We ran HSE06 on Fr3MnBr5 (space group I4/mcm) and found that its calculated least direct gap is 4.62 eV and its calculated band gap with spin-orbit coupling is 4.45 eV. When C13H15AlN2 (space group P-1, triclinic) is calculated with HSE06, the calculated least direct gap is 2.92 eV and the calculated band gap with spin-orbit coupling is 2.84 eV. When C4H10Al3FNO13P3 (space group P-1, triclinic) is calculated with HSE06, the calculated least direct gap is 6.78 eV and the calculated band gap with spin-orbit coupling is 6.77 eV. When Ag1 F6 Sc1 Zn1 (space group P-31c, trigonal) is calculated with HSE06, the calculated least direct gap is 4.75 eV and the calculated band gap with spin-orbit coupling is 4.67 eV. We ran HSE06 on S1 Sc1 Se1 (space group C2/m, monoclinic) and found that its calculated least direct gap is 1.79 eV and its calculated band gap with spin-orbit coupling is 0.89 eV. We ran HSE06 on Rb2NpRu3O12 (space group P2) and found that its calculated least direct gap is 1.45 eV. When ordered Rb0.5K0.5ZnAs (space group P-3m1, trigonal) is calculated with HSE06, the calculated least direct gap is 1.16 eV and the calculated band gap with spin-orbit coupling is 1.08 eV. When Be2 Co1 F6 (space group C2/c, monoclinic) is calculated with HSE06, the calculated least direct gap is 5.31 eV. We ran HSE06 on Mg2 S6 Tl2 U1 (space group C2/m, monoclinic) and found that its calculated least direct gap is 2.13 eV, its calculated band gap with spin-orbit coupling is 1.97 eV and its calculated least direct gap with spin-orbit coupling is 1.97 eV. When Cs1 H3 Mn1 (space group P6_3/mmc, hexagonal) is calculated with HSE06, the calculated least direct gap is 2.41 eV. When Ac2 Ag1 O8 Pu1 (space group P-1, triclinic) is calculated with HSE06, the calculated least direct gap is 2.32 eV. We ran HSE06 on Gd3 O8 Re1 (space group P2_1/c, monoclinic) and found that its calculated least direct gap is 3.08 eV and its calculated band gap with spin-orbit coupling is 2.97 eV. When Fe2(C2O4)(HPO4)2·4H2O (space group P2_1/c, monoclinic) is calculated with HSE06, the calculated least direct gap is 4.04 eV. When B1 F4 Rb1 (space group Pnma, orthorhombic) is calculated with GW (G0W0 from r2SCAN), the calculated least direct gap is 13.49 eV, the quasiparticle weight at valence top is 0.84, the quasiparticle weight at conduction bottom is 0.91, the calculated band gap with spin-orbit coupling is 13.46 eV and the calculated least direct gap with spin-orbit coupling is 13.48 eV. When Co1 N6 O12 Tl3 (space group Fm-3, cubic) is calculated with HSE06, the calculated least direct gap is 3.08 eV, the calculated band gap with spin-orbit coupling is 2.64 eV and the calculated least direct gap with spin-orbit coupling is 2.94 eV. We ran HSE06 on Cu3 F4 H2 O2 (space group P2_1/c, monoclinic) and found that its calculated least direct gap is 4.61 eV.